DFT results

| compound | space group | functional | direct absorption edge (α = 1 μm⁻¹) [eV] | theoretical absorption edge offset above E_g [eV] | direct absorption edge (α = 10 μm⁻¹) [eV] | absorption coefficient at 589 nm from direct transitions [per μm] | limiting efficiency of a 0.5-micrometre-thick solar cell based on the direct absorption spectrum [%] |
|---|---|---|---|---|---|---|---|
| NiO8P2Th | P-3m1, No. 164 | r²SCAN+U shifted to the HSE06 gap | 6.12 | 0.15 | 6.35 | 0.00 | 0.0 |
| Ca3O7Sn2 | Cmcm, No. 63 | r²SCAN shifted to the HSE06 gap | 4.60 | 0.37 | 5.33 | 0.00 | 0.0 |
| B6CdO18Sr6Zr | R-3, No. 148 | r²SCAN shifted to the HSE06 gap | 6.11 | 0.19 | 6.21 | 0.00 | 0.0 |
| C6H8N2NiO4S | Cmcm, No. 63 | r²SCAN+rVV10 shifted to the HSE06 gap | 3.85 | 0.02 | 3.88 | 0.00 | 0.2 |
| LaAc(AsO4)2 | I-4m2 | r²SCAN shifted to the HSE06 gap | 6.21 | 0.27 | 7.01 | 0.00 | 0.0 |
| C12H8CuN8NiO4 | C2/c | r²SCAN+rVV10 shifted to the HSE06 gap | 3.44 | 0.29 | 3.49 | 0.00 | 0.7 |
| Na3AuH4 | Pmn21 | r²SCAN shifted to the HSE06 gap | 3.23 | 0.48 | 3.53 | 0.00 | 3.6 |
| RbK2AsBr6 | R3 | r²SCAN+rVV10 shifted to the HSE06 gap | 3.99 | 0.06 | 4.04 | 0.00 | 0.0 |